First-principles data

With RPBE against the same mixture, we obtain for Cu2MgO4 in Fd-3m (compare: mixture) a ΔE_RPBE vs. competing-phase mixture of 108 meV per atom.
With RPBE against the same mixture, we obtain for MgO2 in Pa-3 (compare: mixture) a ΔE_RPBE vs. competing-phase mixture of 171 meV per atom.
With RPBE against the same mixture, we obtain for Pb2S3 in Pnma (compare: mixture) a ΔE_RPBE vs. competing-phase mixture of 242 meV per atom.
With RPBE against the same mixture, we obtain for Cs2Mn3Te4 in Ibam (compare: mixture) a ΔE_RPBE vs. competing-phase mixture of -98 meV per atom.
With RPBE against the same mixture, we obtain for B4ReTc in Pmmn (compare: mixture) a ΔE_RPBE vs. competing-phase mixture of -3 meV per atom.
Calculations on BiLaSb4 in P21/m (compare: mixture) with RPBE against the same mixture yield a ΔE_RPBE vs. competing-phase mixture of 31 meV per atom.
Calculations on FeSi-type AlPd (compare: mixture) with RPBE against the same mixture yield a ΔE_RPBE vs. competing-phase mixture of -90 meV per atom.
With RPBE against the same mixture, we obtain for BaCu2Sn2 in C2/m (compare: mixture) a ΔE_RPBE vs. competing-phase mixture of 5 meV per atom.
With RPBE against the same mixture, we obtain for NaPbF3 in R3c (compare: mixture) a ΔE_RPBE vs. competing-phase mixture of -19 meV per atom.
With RPBE against the same mixture, we obtain for CoOSeSr in P63mc (compare: mixture) a ΔE_RPBE vs. competing-phase mixture of -10 meV per atom.
Calculations on dehydroxylated pyrophyllite (Al2O11Si4) in P-1 (compare: mixture) with RPBE against the same mixture yield a ΔE_RPBE vs. competing-phase mixture of -8 meV per atom.
Calculations on spinel Sc2Se4Zn (compare: mixture) with RPBE against the same mixture yield a ΔE_RPBE vs. competing-phase mixture of 20 meV per atom.
With RPBE against the same mixture, we obtain for As2BaSr2 in P-3m1 (compare: mixture) a ΔE_RPBE vs. competing-phase mixture of -17 meV per atom.
With RPBE against the same mixture, we obtain for Na6Si2O6(O2) in P1 (compare: mixture) a ΔE_RPBE vs. competing-phase mixture of 79 meV per atom.
With RPBE against the same mixture, we obtain for potassium cyanide in R3m (compare: mixture) a ΔE_RPBE vs. competing-phase mixture of 93 meV per atom.
With RPBE against the same mixture, we obtain for NaO5SiV in C2/c (compare: mixture) a ΔE_RPBE vs. competing-phase mixture of 188 meV per atom.